{"formula": "α-cristobalite SiO2(101) slab with single (Q3) silanols at a coverage of 4.9 nm⁻²", "case": "C atom (in C5H5O3Ru; bonded to H, O and 2 C; one of 2 alike) of the adsorbed product of the step O-Ru(C5H5)* + O3 → O-Ru(C5H5O3)* (earlier: RuCp2 binds at O-H and loses Cp as CpH), at a coverage of 0.61/nm²", "xc": "PBEsol ΔSCF on r2SCAN+rVV10 geometries", "remark": "its lab check passed, but had no case like this; the product may have lower forms", "C 1s binding energy (referenced to the vacuum level of the adsorbate-free surface, calibrated to one measured line) [eV]": 292.00}
{"formula": "clean (0001) surface of ruthenium", "case": "C atom (in C5O5W; bonded to O and W, and to 3 Ru of the surface) of the adsorbed product of the step W(CO)6 → W(CO)5* + CO*, at a coverage of 0.99/nm²", "xc": "RPBE ΔSCF on r2SCAN+rVV10 geometries", "remark": "its lab check passed, but had no case like this; the product may have lower forms", "EB(C 1s) (EF = 0, calibrated to one experimental line) [eV]": 285.30}
{"formula": "bare NiSi(010), in the setting Pnma, whose b is the shortest axis", "case": "C atom (bonded to 3 H and Si; one of 6 alike) of intact adsorbed SiMe3(NHSiMe3), coverage 0.44 per nm²", "xc": "r2SCAN ΔSCF on r2SCAN+rVV10 geometries", "remark": "its lab check passed, but had no case like this; the thin slab distorts; the surface is metastable, as it has a lower form; at best metastable, as a reacted form is lower", "EB(C 1s) (EF = 0, calibrated to one experimental line) [eV]": 284.09}
{"formula": "bare diamond(100) with an (2×1) reconstruction of symmetric dimers", "case": "surface C atom (bonded to 3 C, and to Cl of the adsorbate; 0.1 Å above the adsorbate-free surface's top heavy atom) beside intact adsorbed MoO2Cl2, at a coverage of 0.99/nm²", "xc": "HSE06 ΔSCF on r2SCAN+rVV10 geometries", "remark": "its lab check passed, but had no case like this; partly dissociated, with a bond stretched by over 18%", "C 1s binding energy (referenced to the vacuum level of the adsorbate-free surface, calibrated to one measured line) [eV]": 291.99, "C 1s CLS relative to the substrate component [eV]": 0.99}